{"formula": "ordered ZrS0.5SeTe0.5", "sg": "P3m1, no. 156", "case": "substitutional Bi impurity at the Se site (Bi_{Se}) (site 4 of 4), 1 of 12 replaced", "xc": "r2SCAN+D3(BJ)", "a [angstrom]": 3.749, "cell length c [angstrom]": 25.87, "average nearest-neighbor distance at the 3-coordinate dopant site [angstrom]": 2.975, "relative variation of the volume per atom [%]": 0.260}
{"formula": "ordered Mg0.2Zn0.8O", "sg": "R3m, no. 160", "case": "substitutional In impurity at the Zn site (In_{Zn}) (site 3 of 4), 1 of 12 replaced", "xc": "DFT-PBE", "a [angstrom]": 3.295, "cell length c [angstrom]": 40.30, "average nearest-neighbor distance at the 4-coordinate dopant site [angstrom]": 2.124, "relative variation of the volume per atom [%]": 2.789}
{"formula": "TaSe2", "sg": "P63/mmc, no. 194", "case": "substitutional Bi impurity at the Ta site (Bi_{Ta}), 1 of 8 replaced", "xc": "PBE+D3(BJ)", "a [angstrom]": 3.491, "cell length c [angstrom]": 12.71, "average nearest-neighbor distance at the 6-coordinate dopant site [angstrom]": 2.817, "relative variation of the volume per atom [%]": 3.974}
{"formula": "Cs2SnI6 double perovskite", "case": "substitutional Ti impurity at the Sn site (Ti_{Sn}), 1 of 4 replaced", "xc": "DFT-PBE", "a [angstrom]": 11.99, "average nearest-neighbor distance at the 6-coordinate dopant site [angstrom]": 2.779, "relative variation of the volume per atom [%]": -1.364}